| compound | system | method | remark | NQCC C_Q for ²H [MHz] | quadrupole asymmetry parameter η |
|---|---|---|---|---|---|
| amorphous In-Ga oxide (In:Ga = 2:1) | H atom (of a hydroxyl; nearest O at 0.987 and 1.86 Å; its O has Ga at 1.90 Å (which has 5 O), In at 2.08 Å (5 O)) at interstitial H (charge +1; as a hydroxyl; nearest metals Ga at 2.5 Å, In at 2.7 Å, In at 2.8 Å, Ga at 3.1 Å and In at 3.1 Å) | HSE06 on r2SCAN geometries | such values missed their lab check, which had only other elements; a learned potential made the glass; includes a lasting rearrangement of the glass | 0.229 | 0.09 |
| amorphous InGaZnO_x (In/Ga/Zn molar ratio 2/1/3) | H atom (of a hydroxyl; nearest O at 0.971 and 2.03 Å; its O has Zn at 2.01 Å (which has 5 O), Zn at 2.01 Å (4 O), Zn at 2.02 Å (4 O)) at interstitial H (charge +1; as a hydroxyl; nearest metals Zn at 2.2 Å, Zn at 2.4 Å, Zn at 2.4 Å, Zn at 2.5 Å and Zn at 3.2 Å) | LAK on r2SCAN geometries | such values missed their lab check, which had only other elements; a learned potential made the glass; includes a lasting rearrangement of the glass | 0.280 | 0.02 |